First-principles data

At the rev-vdW-DF2 level, α-ruthenium(III) iodide [R-3] shows a computed bandgap energy of 0.00 eV.

At the DFT (r2SCAN) level, GaAlSb2 [P-4m2] (P-4m2 order with 22% unlike pairs) shows a computed bandgap energy of 0.96 eV.

According to DFT (r2SCAN), KHSe [P21/m] (remark: doubtful: it relaxed to a cell whose proportions differ from the given one's by over 8%) has an electron band mass of 0.37 m0.

At the AM05 level, Au4RuSc5 [P4/mmm] (remark: doubtful: it includes the strain energy of another functional's geometry) shows a formation energy of -0.79 eV per atom.

At the DFT-PBEsol level, IrTa2Ge2 [P4/mbm] shows a computed bandgap energy of 0.00 eV.

At the MACE-MPA-0 (machine-learned potential) level, LaKSSe [R3m] shows a min. optical phonon freq. at Γ (imag. as negative) of 82.71 cm^-1.

According to DFT (r2SCAN), YCa2Te3 [P-3m1] has a formation energy of -1.79 eV per atom.

According to MACE-MPA-0 (machine-learned potential), In3Cu3Ag [I4mm] has a min. optical phonon freq. at Γ (imag. as negative) of 29.90 cm^-1.